Computed values

crystal; space group; case; functional; remark; result
intermetallic TaTiRu3; Cmcm, orthorhombic; -; DFT-PBEsol; -; softest optical mode frequency at q = 0 (negative if unstable) 72.05 cm⁻¹
MgZnSeS; Pna2_1, orthorhombic; -; hybrid DFT (HSE06); -; calculated VBM–CBM gap 3.48 eV
barium tin lead oxide (Ba2SnPb3O6); P1, triclinic; -; DFT (r2SCAN); -; me* 0.70 m_0
Zr4V2CN5; P3m1, trigonal; -; DFT-PBEsol; without LO-TO splitting; highest optical phonon frequency at Γ 698 cm⁻¹
magnesium platinum aluminum germanide (Mg3PtAl3Ge2); P-62m, hexagonal; -; DFT-PBEsol; -; "elastic stiffness c33 146.9 GPa; elastic stiffness c44 45.10 GPa; polycrystalline Poisson's ratio ν (Hill average) 0.268; polycrystalline P-wave velocity 5.330 km/s; shear sound speed (polycrystalline) 3.002 km/s; elastic Debye temperature θD 383.3 K"
intermetallic YScPd2; Fm-3m, cubic; lattice fixed to that of YScCu2; DFT-PBEsol; -; "softest optical mode frequency at q = 0 (negative if unstable) 83.18 cm⁻¹; dimensionless electron–phonon coupling λel-ph 0.445; mean free path le of conduction electrons at room temperature 6.680 nm"
ScIn2AlN4; Pmm2; -; DFT (r2SCAN); -; softest optical mode frequency at q = 0 (negative if unstable) -181.9 cm⁻¹
B3PAsSb; Cm, monoclinic; -0.8% uniaxial deformation along [100]; DFT-PBEsol; -; "softest optical mode frequency at q = 0 (negative if unstable) 145.4 cm⁻¹; average lattice thermal conductivity at room temperature 157.4 W/m-K; orientation-averaged phonon thermal conductivity at room temperature for isotopically pure material 180.2 W/m-K"
CdTl4P4S; R3m; -; DFT-PBEsol; without LO-TO splitting; highest optical phonon frequency at Γ 305 cm⁻¹
calcium palladium platinum nitride (Ca2PdPtN2); Pmmm, orthorhombic; -; DFT-PBEsol; without LO-TO splitting; highest optical phonon frequency at Γ 926 cm⁻¹
HfTiGe2O8; I-4, tetragonal; at 8 GPa; DFT (r2SCAN); -; static relative permittivity 21.9
intermetallic SrGa4; I4/mmm, tetragonal; -; DFT (r2SCAN); -; E_form -0.48 eV atom⁻¹
rubidium hydrosulfide; Cmcm, orthorhombic; at 6 GPa; MS-PBEl; -; average volume per atom 20.5 Å³/atom
LiGaSi2O6; C222; -; hybrid DFT (HSE06); -; calculated lowest direct bandgap 6.654 eV
ordered Cd0.75Zn0.25Te; R3m, rhombohedral; -; DD-RSH-CAM; -; calculated VBM–CBM gap 1.86 eV
intermetallic SrPdCd4; P-6m2, hexagonal; -; DFT-PBEsol; -; incompressibility 64 GPa